Calculations on Al₄ZnAu₃Y₂ (space group P4̄m2) with r²SCAN yield a reflectance at 450 nm of 48 %, a reflectance at 550 nm of 44 %, a reflectance at 633 nm of 50 % and a reflectance at 650 nm of 56 %.
With r²SCAN, we obtain for Ga₃InZn₃ (space group P6₃/mmc) a n(Ga 4s) per atom summed over filled states of 1.3, a mean energy of the filled gallium 4s states measured from the Fermi level of -5.81 eV, a n(Ga 4p) per atom summed over filled states of 2.2 and a mean energy of the filled gallium 4p states measured from the Fermi level of -3.94 eV.
With r²SCAN+rVV10, we obtain for C₁₀H₁₆O₄ (space group P1̄) an energy separation ΔE to the next valence band of 0.04 eV.
With r²SCAN, we obtain for BaIr2Ga9 (space group P6/mmm) a ħω_p (intraband, unscreened) of 3.14 eV, a lowest bare plasma energy over all polarisations of 2.93 eV, a lowest plasmon frequency of 13.83 eV, a fraction of incident sunlight absorbed by an opaque specimen of 44 %, a fraction of daylight transmitted by a 10-nm-thick film of 13 % and an energy width ΔE of the hyperbolic window of 0.00 eV.
With r²SCAN, we obtain for In₆La₅Sr (space group Immm) an imaginary part of the interband dielectric function at 0.5 eV of 17, an imaginary part of the interband dielectric function at 0.75 eV of 31, an imaginary part of the interband dielectric function at 1 eV of 39, an imaginary part of the interband dielectric function at 1.25 eV of 38, an imaginary part of the interband dielectric function at 1.5 eV of 31 and an imaginary part of the interband dielectric function at 2 eV of 24.
Calculations on Er3FeGe3 (space group Cmcm) with r²SCAN yield an ωp of 2.20 eV, an RMS Fermi velocity of 2.69 ×10⁵ m/s, a product of resistivity and mean free path of 29.0 ×10⁻¹⁶ Ω m², a lowest free-carrier plasma energy of 1.87 eV, a maximum plasma energy ħω_p of 2.56 eV and an electrical resistivity times electron mean free path (ρ·λ) for transport along the best axis of 21.6 ×10⁻¹⁶ Ω m².
With r²SCAN, we obtain for Zn₃Hf₂Sc (space group P4/mmm) a formation energy per atom of -0.3 eV atom⁻¹.
With r²SCAN+rVV10, we obtain for C₂₂H₂₄N₄O₄Zn (space group P1̄) a formation energy per atom of -0.2 eV atom⁻¹.